DFT results

anatase HfO2 by vdW-DF-C09 -> total energy with respect to the Pca21 structure 74.11 meV/atom
monoclinic ZrO2 by GGA-PBEsol -> total energy with respect to the Pca21 structure -17.37 meV/atom
In2PAs (No. 160) by PET-MAD-S 1.6 (machine-learned potential) -> total energy with respect to the Pca21 structure -130.5 meV/atom